First-principles data

Task: estimate the r2SCAN result for EuCuIn4 (space group Cmcm).
Answer: imaginary part of the dielectric constant due to interband transitions at 3 eV 12 and imaginary part of the dielectric constant due to interband transitions at 5 eV 4.4

Q: What does r2SCAN give for V3Mn4Si (space group R-3m)?
A: The net magnetization is 0.55 T and the spin polarisation at the Fermi level is 83 %.

Task: estimate the r2SCAN result for MgHf2Ru5B2 (space group P4/mbm).
Answer: number of 5d electrons per hafnium atom in filled states 2.8, centre of gravity of the occupied Hf 5d states with respect to the Fermi energy -2.55 eV, number of 4d electrons per ruthenium atom in filled states 7.4, centre of gravity of the occupied Ru 4d states with respect to the Fermi energy -2.36 eV, number of 2p electrons per boron atom in filled states 2.4 and centre of gravity of the occupied B 2p states with respect to the Fermi energy -3.99 eV

Q: What does r2SCAN give for Sc2GeC (space group P63/mmc)?
A: The shear modulus is 78.3 GPa, the modulus of elasticity is 190 GPa, the transverse contraction ratio is 0.21, the density is 4.35 g/cm³, the bulk modulus −V(∂P/∂V) is 109 GPa and the universal anisotropy factor A_U is 0.07.

Q: What does r2SCAN give for LaTaSn (space group P4/nmm)?
A: The compression modulus is 80 GPa.

Q: What does r2SCAN give for NaAsTeO6 (space group P-31c)?
A: The electron effective mass in the ab plane is 0.41 m0 and the c-axis electron effective mass is 0.82 m0.

Q: What does r²SCAN+rVV10 give for antimony selenobromide (SbSeBr) (space group Pnma)?
A: The centroid of the occupied Br 4p PDOS (E_VBM = 0) is -2.19 eV.

Q: What does r²SCAN+rVV10 give for C12H13NO3 (space group P21)?
A: The formation energy per atom is -0.27 eV per atom.

Task: estimate the r²SCAN+U result for Co3OF5 (space group P-1).
Answer: magnetic moment on the oxygen atom 0.36 μB

Q: What does r²SCAN+U give for Mg30MnVO32 (space group P4/mmm)?
A: The absolute value of eQV_zz/h at the vanadium nucleus is 0.315 MHz and the highest NQR transition frequency for V is 0.067 MHz.

Task: estimate the r2SCAN result for Hf3Ti (space group P63/mmc).
Answer: absolute value of eQV_zz/h at the titanium nucleus 11.0 MHz and highest NQR transition frequency for Ti 2.36 MHz

Task: estimate the r2SCAN result for Yb2Sn (space group P63/mmc).
Answer: DOS at the Fermi level 0.73 per eV per atom